Computed values

| Compound | Symmetry | Case | Theory | Remark | Result |
|---|---|---|---|---|---|
| tetragonal Ag2PdCa3 | P4/mmm | substitutional gold on the palladium site, substitution level 1/4 | r2SCAN | - | density of electronic states g(E) within roughly 0.4 eV on either side of the Fermi level 0.560 states/eV per atom |
| tetragonal CuCsF3 | I4/mcm | - | WC | - | density of electronic states g(E) within roughly 0.4 eV on either side of the Fermi level 0.217 states/eV per atom |
| C54 Al2Ru | - | substitutional titanium on the ruthenium site, substitution level 1/8 | PBEsol | doubtful: the cell isn't fully relaxed | substitutional energy 2.61 eV |
| tetragonal SrTiO3 | I4/mcm | Ba substituting for Sr, 1 in 8 | r2SCAN | - | substitutional energy 0.30 eV |
| WMo11 | Immm | neutral W-on-Mo antisite (site 2 of 5), 24-atom cell | r2SCAN+SOC | - | density of electronic states g(E) within roughly 0.4 eV on either side of the Fermi level 0.575 states/eV per atom |
| monoclinic BiNbZr3 | C2/m | - | HSEsol | - | density of electronic states g(E) within roughly 0.2 eV on either side of the Fermi level 0.532 states/eV per atom |
| cubic PdSbSe | P2_13 | neutral carbon at an interstitial site, 24 atoms/cell | r2SCAN | - | displacement d_max of the most displaced host atom 0.947 Å |
| rhombohedral Zn6NiIrBa2 | R-3m | - | r2SCAN | - | formation energy -0.32 eV/atom |
| hexagonal Sn3Zr5P | P6_3/mcm | substitutional lead on the tin site, substitution level 1/12 | LDA | - | density of electronic states g(E) within roughly 0.4 eV on either side of the Fermi level 0.538 states/eV per atom |
| tetragonal Ca2HFCl2 | P-4m2 | - | HSE06+D3(BJ) | - | bulk modulus K 57 GPa |
| orthorhombic Al5Ru6P | Immm | - | HSE06 | - | density of electronic states g(E) within roughly 0.4 eV on either side of the Fermi level 0.429 states/eV per atom |
| Sr3MnN3 | P63/m | B substituting for N, 1 in 12 | WC | - | density of electronic states g(E) within roughly 0.4 eV on either side of the Fermi level 0.429 states/eV per atom; degree of spin polarisation around EF 50.47 %; total magnetic moment per cell 4.453 μB; maximum local spin moment 1.362 μB |
| AgBSe2 | - | substitutional germanium on the boron site in a sheet, substitution level 1/8 | MACE-MPA-0 (machine-learned potential) | - | substitutional energy 0.15 eV |
| (10-10)-oriented hexagonal RuB surface | P6_3/mmc | t_film = 7.4 Å | HSE06 | - | workfunction 5.01 eV |
| CoSe | R-3m | sheet, 2 layers | HSE06 | - | theoretical energy gap 0.00 eV |
| monoclinic IrY2Si2 | C2/m | substitutional germanium on the silicon site (next to 1 Ir, 1 Si and 7 Y), substitution level 1/12 | r2SCAN | doubtful: the average over energy may be far from the value at the Fermi level itself, and can even change the other way | density of electronic states g(E) within roughly 0.4 eV on either side of the Fermi level 0.548 states/eV per atom |
| monoclinic ordered Zr0.5Ti0.5Te2 | P2/m | substitutional cobalt on the titanium site, substitution level 1/4 | r2SCAN+rVV10 | - | substitutional energy 2.86 eV |
| (100)-oriented orthorhombic PdKH surface | Cmcm | t_film = 5.4 Å | r2SCAN | - | theoretical energy gap 1.03 eV |
| ScZn2 | P6/mmm | - | r2SCAN | - | lattice parameter a 4.307 Å; c-axis length 3.193 Å; mass density 5.688 g/cm³; mean distance to the closest neighbouring atom 2.643 Å; minimum atomic pair distance r_min 2.487 Å |
| (110)-oriented tetragonal PtFeTi2Sb2 surface | I-42d | t_film = 8.5 Å | r2SCAN+rVV10 | - | theoretical energy gap 0.29 eV |
| rhombohedral AlZn2PdY4 | R-3m | - | PBEsol | - | density of electronic states g(E) within roughly 0.2 eV on either side of the Fermi level 0.626 states/eV per atom; VRH shear modulus G 34.60 GPa; modulus of elasticity (Hill average) 89.87 GPa; c11 124.6 GPa; c12 55.59 GPa; c13 41.74 GPa |
| ferroelectric NbLiO3 | R3c | substitutional arsenic on the lithium site, substitution level 1/8 | optB88-vdW | doubtful | total magnetic moment per cell 0.001 μB |
| Ca3RhCu | Pmmn | (001) surface, 6.5 Å film | PBEsol | doubtful | density of electronic states g(E) within roughly 0.2 eV on either side of the Fermi level 0.292 states/eV per atom |
| Au5In8Sb2 | Cm | neutral In vacancy (site 4 of 8), 45-atom cell, from the pure elements | SevenNet-0 (machine-learned potential) | - | formation energy E_f 0.28 eV |